Within HSE06 on r2SCAN geometries, the nearest metal to an H on metal at an O vacancy holding one H (charge +1) in a-InGaZnO (In:Ga:Zn = 1:2:1) (remark: such values missed their lab check; a learned potential made the glass; some sites include a lasting rearrangement of the glass) is found to have a size of the quadrupole coupling C_Q of ⁶⁷Zn (mean over 4 sites where that is Zn) of 21.3 MHz, a size of the quadrupole coupling C_Q of ⁶⁷Zn (lowest of 4 sites where that is Zn) of 13.3 MHz, a size of the quadrupole coupling C_Q of ⁶⁷Zn (highest of 4 sites where that is Zn) of 34.7 MHz, a scatter (1σ) of the size of the quadrupole coupling C_Q of ⁶⁷Zn (over 4 sites where that is Zn) of 9.3 MHz, a size of the quadrupole coupling C_Q of ⁷¹Ga (mean over 18 sites where that is Ga) of 21.5 MHz and a size of the quadrupole coupling C_Q of ⁷¹Ga (lowest of 18 sites where that is Ga) of 4.0 MHz.
A Ga atom (bonded to 5 O; 2.53 Å from the defect) at an O vacancy (charge 0; the missing O was bonded to 1 In and 2 Ga; nearest metals In at 1.4 Å, Ga at 1.5 Å, Ga at 2.5 Å, In at 3.4 Å and Ga at 3.6 Å) in amorphous In-Ga mixed oxide with a molar In-to-Ga ratio of 1:5 was studied in LAK on r2SCAN geometries (remark: such values missed their lab check; a learned potential made the glass), where its quadrupole coupling C_Q of ⁷¹Ga equals -24.4 MHz.
Within ωB97M-V/SMD//B3LYP-D4, the aqueous cleavage of the Ti-O bond of Ti(OH)2F-OTi(OH)3 (a cluster model of TiO2) by acid hydrolysis with H3O⁺ (3 further explicit waters, etchant at 1 mol/L, hydrolysis) (remark: this method missed its lab check; the metal has fewer neighbors than in many solids, so may react far more easily than its film; the metal may hold too few waters; ωB97M-V's barriers on metals are below measured ones; forms with a further bridge, which can be much lower, were left out) is found to have a Gibbs energy barrier at 25 °C (largest rise from the reactants or any minimum reached first) of 46.4 kJ/mol and a log10 of the Eyring rate per bond in s⁻¹ (25 °C, 1 mol/L of etchant) of 4.7.
Within DFT-HSE06, a substitutional Ca impurity at the Ga site paired with a Li interstitial defect in hexagonal gallium nitride (lowest-energy structure taken separately for each charge) (remark: not checked against measurements) is found to have a transition level above valence band (+1/0) of 0.29 eV, a pressure coefficient of the transition level's height above the valence band (+1/0) of 6 meV/GPa and a pressure coefficient of the transition level's depth below the conduction band (+1/0) of 32 meV/GPa.
Within rev-vdW-DF2//r2SCAN+rVV10, the etch step (*O)3Si(NH2) + HCl(g) → (*O)3SiCl + NH3(g) (HCl replacing NH2) on α-cristobalite SiO2(101) with 4.9 single silanols per nm² (1.63 nm² cell) (remark: not checked against measurements; a proton is already shared or passed in the adsorbed state) is found to have an adsorption energy before reaction (negative if bound) of -0.80 eV.
hafnium-doped α-Ga2O3 (R-3c), 6.25% Ga-site substitution, 2.6×10²¹ cm⁻³ (periodically repeated neutral dopants, lattice constants fixed at the undoped r2SCAN values, no SOC) was studied in LAK on r2SCAN geometries (remark: not checked against measurements), where its Fermi level above the conduction band edge equals 1.662 eV.
A substitutional F impurity at the O site paired with a substitutional N impurity at the O site in hexagonal lanthanum oxide [P-3m1, #164] (charge -1, spin 1/2, on the O site with 6 La at a mean 2.73 Å and the O site with 4 La at a mean 2.39 Å, about Cs symmetry, nucleus: La with 7 O at 2.31 to 2.77 Å, 3.96 Å from the atom with the most spin) was studied in DFT-HSE06 (remark: hardly checked against measurements for such a metal; this charge is never the stable one; the defect's images may have set the spin's place; the orbital term is left out, and may be large; the isotropic part lacks core polarization), where its principal ¹³⁹La hyperfine value (smallest in size) equals 15.5 MHz, its principal ¹³⁹La hyperfine value (middle in size) equals 15.6 MHz and its principal ¹³⁹La hyperfine value (largest in size) equals 16.7 MHz.
Within r2SCAN on r2SCAN+rVV10 geometries, intact adsorbed HNEtMe on Ir(111) with a quarter monolayer of O adsorbed at fcc hollows in a (2×2) pattern (surface coverage 0.98 nm⁻²) is found to have a work function with the adsorbate of 4.46 eV.
Within DFT-r2SCAN, a free-standing wire, 0.83 nm across and running along [100], of triniobium aluminide [Pm-3n, #223] (16-atom Al4Nb12 repeat unit, axial transport at 300 K) (remark: not checked against measurements; magnetic here, unlike the bulk, perhaps spuriously; another spin state competes; another spin state is nearly tied, and may conduct very differently; very sensitive to the Fermi level) is found to have a ballistic conductance of 1.34 G₀, a ballistic conductance per cross-sectional area of 0.191 ×10¹⁵ S/m², a ratio to the bulk's ballistic conductance per area of 0.198, a ratio to the bulk's conductivity (at the same constant relaxation time) of 0.258 and a share of the ballistic conductance in the better-conducting spin channel of 83 %.
Within optB88-vdW//rev-vdW-DF2, the formation of OH* and H* from H2O* on the Rh(211) slab with Cp preadsorbed at a surface density of 1.7 nm⁻² (lateral cell area: 1.78 nm²) (remark: the same calculation in rev-vdW-DF2 missed its lab check on clean surfaces' barriers; the search may have missed a lower arrangement of the layer; any barrier to entering the layer is left out) is found to have an energy of the transition state relative to the gas-phase reactant of 0.08 eV.
Within RPBE on r2SCAN geometries, solute V atoms in tungsten disilicide [I4/mmm, #139] (chemical potentials bounded by the elemental phases or spontaneous vacancy formation, competing compounds not considered) (remark: the same calculation in r2SCAN missed its lab check; may not be converged with the cell's size; this route is in doubt) is found to have an equilibrium activation energy of diffusion by W vacancies, from its most stable site (W-rich) of 9.29 eV and an equilibrium activation energy of diffusion by W vacancies, from its most stable site (Si-rich) of 8.38 eV.
Within DFT-r2SCAN, an O atom (bonded to 3 In and 1 Ga; 3.15 Å from the defect) at interstitial H (charge -1; as H on metal; nearest metals In at 1.7 Å, Ga at 2.4 Å, Ga at 2.9 Å, In at 2.9 Å and In at 3.2 Å) in a-InGaZnO (In:Ga:Zn = 3:1:1) (remark: such values missed their lab check; a learned potential made the glass; usually not the lowest form at this charge; the sign means little, as η is near 1) is found to have a quadrupole coupling C_Q of ¹⁷O of -1.74 MHz and a field-gradient asymmetry η of 0.97.
Within DFT-r2SCAN, rock salt AlN with Dy on 25% of the cation sites (stress-free, one quasi-random Al36Dy12N48 cell) (remark: the same calculation in r2SCAN+rVV10 missed its lab check) is found to have an energy relative to the wurtzite phase of 403.8 meV per formula unit.
Within PW6B95-D3(BJ)//ωB97X-D3(BJ), the gas-phase silylation reaction Ti(N(CH3)2)4 + SiH2Cl2 → Ti(N(CH3)2)3(SiHCl2) + HN(CH3)2 (remark: not checked against measurements; part of the path wasn't followed, so the barrier may be higher) is found to have a transition-state enthalpy at 298 K (relative to the separated reactants, singlet path, step 2 of 2) of 56.8 kJ/mol.
Within DFT-HSE06, a substitutional Cr impurity at the Zr site in monoclinic zirconia (charge 0, spin 1, about C1 symmetry, nucleus: Zr with 7 O at 2.04 to 2.28 Å, 3.1 Å from the atom with the most spin) (remark: hardly checked against measurements for such a metal; the isotropic part is numerically unsure by about 3 MHz; the isotropic part lacks core polarization) is found to have an isotropic ⁹¹Zr hyperfine coupling a of -9.70 MHz.
The reaction O-H* + InMe3 → O-InMe2* + CH4 (first ligand exchange) on OH/H-terminated Ge(100)-(2×1), one of each per dimer, with all OH groups on the same side of the dimer row (lateral cell area of 1.28 nm²) was studied in r2SCAN+rVV10 (remark: not checked against measurements), where its adsorption energy before reaction (negative if bound) equals -1.08 eV, its reaction energy (from the separated reactants to the separated products) equals -1.75 eV, its reaction energy (from the separated reactants to the adsorbed products, before desorption) equals -1.94 eV and its desorption energy of the gaseous product equals 0.19 eV.
Sc on Hf's site next to a vacancy of O in monoclinic HfO2 [P21/c] (charge 0, spin 1/2, on the O site with 3 Hf at a mean 2.08 Å, about C1 symmetry, nucleus: O with 3 Hf at 2.05 to 2.11 Å, 2.11 Å from the atom with the most spin) was studied in DFT-HSE06, where its isotropic ¹⁷O hyperfine coupling a equals -5.22 MHz, its axial ¹⁷O hyperfine coupling b (A∥ = a + 2b) equals -3.14 MHz, its net spin on the atom (in its Voronoi cell) equals 0.049 electrons, its net s spin on the atom (in its PAW sphere) equals 0.001 electrons and its net p spin on the atom (in its PAW sphere) equals 0.007 electrons.
The band of the C-O stretch of CO bonded to Ru (mixed with the C-O stretch of CO bonded to W; one mode per cell) at the reacting site after the step W(CO)6 → W(CO)5* + CO* on clean Ru(0001) (A_cell = 1.0 nm²) was studied in DFT-PBEsol (remark: not checked against measurements; the product may have lower forms), where its infrared intensity (per cell, field normal to the surface) equals 11 km/mol.
the gas-phase dissociation Sc(allyl)3 → Sc(allyl)2 + allyl was studied in PBE0-D3(BJ)//ωB97X-D3(BJ) (remark: not checked against measurements), where its bond dissociation energy at 0 K equals 2.81 eV.
The band of the symmetric C-H stretch of CH3 bonded to C (2 modes per cell) at the reacting site after the step SiH3(NiPr2) → SiH3* + NiPr2* on clean Mo(110) (A_cell = 1.1 nm²) was studied in r2SCAN+rVV10 (remark: not checked against measurements; the product may have lower forms), where its infrared intensity (per cell, field normal to the surface) equals 10 km/mol.
Within transition-state theory with Eckart tunneling on ωB97M-V//ωB97X-D3(BJ), the reaction of WOF4 with H2O2 to form WO(OOH)F3 and HF in the gas phase (remark: this method missed its lab check on rates) is found to have a log10 of the reaction probability per collision (100 °C, high-pressure limit) of -8.8, a log10 of the reaction probability per collision (200 °C, high-pressure limit) of -8.0, a log10 of the reaction probability per collision (300 °C, high-pressure limit) of -7.4 and a log10 of the reaction probability per collision (400 °C, high-pressure limit) of -6.9.
Within LAK on r2SCAN geometries, an O atom (bonded to 2 In and 2 Zn; 3.40 Å from the defect) at interstitial H (charge -1; as a hydroxyl; nearest metals In at 2.4 Å, Zn at 2.5 Å, Zn at 2.5 Å, In at 2.6 Å and Zn at 3.4 Å) in amorphous In-Zn mixed oxide with a molar In-to-Zn ratio of 1:2 (remark: such values missed their lab check; a learned potential made the glass; it may ionize in a larger cell; metals trap two of the electrons, and in HSE06 such forms are almost never as stable as charge +1) is found to have a quadrupole coupling C_Q of ¹⁷O of 2.28 MHz.
A substitutional Mn impurity at the Ga site in zincblende gallium phosphide (M_tot = 4 μ_B at q = 0, M_tot = 5 μ_B at q = -1) was studied in DFT-r2SCAN, where its mass-weighted displacement ΔQ between the charge states (0/-1) equals 1.28 amu^½ Å and its largest displacement of an atom between the charge states (0/-1) equals 0.05 Å.
Within r2SCAN+rVV10, polar Pca2₁ Hf0.5Zr0.5O2 containing Ba on 3.12% of cation sites together with compensating O-site vacancies on 1.56% of O sites (epitaxial constraint: polar phase (001), biaxial strain +2%, orientation of lowest energy for this phase, 1 SQS, Zr16Hf15BaO63) is found to have an effective coordination number of O of 3.3 and a mean bond length of O of 2.142 Å.
An O atom (bonded to W, and to Al of the surface) of intact adsorbed WOCl4 on bare α-Al2O3(0001) (coverage 0.73 per nm²) was studied in r2SCAN on r2SCAN+rVV10 geometries (remark: partly dissociated, with a bond stretched by over 18%; at best metastable, as a reacted form is lower; a bond of the surface opens), where its Bader charge of O (ground state) equals -1.01 e.
A substitutional W impurity at the Ge site in rutile germanium dioxide [P42/mnm, #136] (charge +1, spin 1/2, about D2h symmetry, nucleus: O with 2 Ge at 1.89 to 1.94 Å and 1 W at 1.94 Å, 1.94 Å from the atom with the most spin, mean of 4 alike) was studied in r2SCAN on HSE06 geometries (remark: in a test radical the isotropic part was over 25% off the all-electron value), where its isotropic ¹⁷O hyperfine coupling a equals -0.51 MHz and its axial ¹⁷O hyperfine coupling b (A∥ = a + 2b) equals -2.52 MHz.
an isolated slab of 6 cation layers cut parallel to the (100) plane of β-Ga2O3 (space group C2/m) (clean 2×1 slab cell, 1 Al replacing Ga per 35 Å² cell, dopants one cation layer below the surface, indices w.r.t. the 12.2 × 3.0 × 5.8 Å cell) was studied in LDA on r2SCAN+rVV10 geometries (remark: the same calculation in r2SCAN+rVV10 missed its lab check), where its segregation energy from the film's middle (negative if favorable) equals 0.135 eV per Al.
the gas-phase dissociative electron attachment e⁻ + Rh(CO)(PMe3) → Rh(PMe3)⁻ + CO was studied in CCSD(T)//ωB97X-D3(BJ) (remark: not checked against measurements), where its thermochemical threshold energy at 0 K equals 1.20 eV.
Within LAK with a full core hole on r2SCAN geometries, an O atom (neighbours Ga at 1.81 Å (which has 4 O), Zn at 2.11 Å (4 O), In at 2.24 Å (4 O), In at 2.49 Å (5 O); 2.14 Å from the defect) at an O vacancy (charge +2; the missing O was bonded to 2 In and 1 Ga; nearest metals In at 2.2 Å, Ga at 2.3 Å, In at 2.4 Å, In at 3.3 Å and Ga at 3.6 Å) in InGaZnO4 (amorphous, low density, 5.53 g/cm³) (smeared by 1 eV, energy axis anchored to the peak position measured for ZnO) (remark: such values missed their lab check; a learned potential made the glass) is found to have a peak energy of the O K-edge absorption (5th of 5 peaks) of 546.5 eV.
cyclo[CH2CH2CH2CH2CH2CH2CHCH] adsorbed on Al/Cu-terminated η2-CuAl(001) (axes b < c < a) was studied in rev-vdW-DF2 (remark: this method missed its lab check on binding energies), where its harmonic free energy of adsorption at 10 Pa (200 °C) equals -0.02 eV, its harmonic free energy of adsorption at 10 Pa (300 °C) equals 0.27 eV and its harmonic free energy of adsorption at 10 Pa (400 °C) equals 0.55 eV.
the gas-phase dissociative electron attachment e⁻ + HfH(NMe2)2 → Hf(NMe2)2⁻ + H was studied in B2GP-PLYP-D3(BJ)//ωB97X-D3(BJ) (remark: not checked against measurements), where its thermochemical threshold energy at 0 K equals 2.96 eV.
An O atom (neighbours Ga at 1.90 Å (which has 4 O), Zn at 2.03 Å (4 O), Zn at 2.14 Å (4 O), In at 2.17 Å (4 O)) in a-InGaZnO (In:Ga:Zn = 1:1:4) (non-defective cell, melt-quench realization 6, spectrum broadened by 1 eV, photon energies calibrated using the experimental ZnO peak) was studied in LAK with a full core hole on r2SCAN geometries (remark: such values missed their lab check; a learned potential made the glass), where its onset of the O K-edge absorption (where the cross-section reaches 0.25 Mb) equals 531.93 eV, its centroid of the O K-edge absorption (over 528 to 548 eV) equals 538.38 eV, its peak energy of the O K-edge absorption (1st of 3 peaks) equals 535.0 eV, its peak energy of the O K-edge absorption (2nd of 3 peaks) equals 537.6 eV and its peak energy of the O K-edge absorption (3rd of 3 peaks) equals 544.4 eV.